DFT results

compound & symmetry & theory & result \\
\hline
Fe1 Hf1 Rh1 Sn1 & F-43m & r2SCAN & interband ε2 (0.5 eV) 55; interband ε2 (0.75 eV) 32; interband ε2 (1 eV) 26; interband ε2 (1.25 eV) 19; interband ε2 (1.5 eV) 19; interband ε2 (2 eV) 11 \\
Ga4 Ir2 Mg1 Ru1 & R-3m & r2SCAN & interband ε2 (0.5 eV) 12; interband ε2 (0.75 eV) 17; interband ε2 (1 eV) 24; interband ε2 (1.25 eV) 30; interband ε2 (1.5 eV) 24; interband ε2 (2 eV) 22 \\
Cr1 Ir2 Mg1 & P4/mmm & r2SCAN & interband ε2 (3 eV) 21; interband ε2 (5 eV) 11 \\
In3 Li1 Rh4 & I4/mmm & r2SCAN & interband ε2 (0.5 eV) 15; interband ε2 (0.75 eV) 18; interband ε2 (1 eV) 19; interband ε2 (1.25 eV) 22; interband ε2 (1.5 eV) 20; interband ε2 (2 eV) 19 \\
Au3 La1 Pt2 & Imm2 & r2SCAN & interband ε2 (0.5 eV) 19; interband ε2 (0.75 eV) 23; interband ε2 (1 eV) 28; interband ε2 (1.25 eV) 41; interband ε2 (1.5 eV) 38; interband ε2 (2 eV) 23 \\
V4FeRu & P4/mmm & r2SCAN & interband ε2 (0.5 eV) 62; interband ε2 (0.75 eV) 66; interband ε2 (1 eV) 53; interband ε2 (1.25 eV) 36; interband ε2 (1.5 eV) 33; interband ε2 (2 eV) 34 \\
Mg4Ir2InGe & P-6m2 & r2SCAN & interband ε2 (0.5 eV) 29; interband ε2 (0.75 eV) 28; interband ε2 (1 eV) 18; interband ε2 (1.25 eV) 14; interband ε2 (1.5 eV) 14; interband ε2 (2 eV) 15 \\
In1 Zr1 & P4/mmm & r2SCAN & interband ε2 (3 eV) 16; interband ε2 (5 eV) 13 \\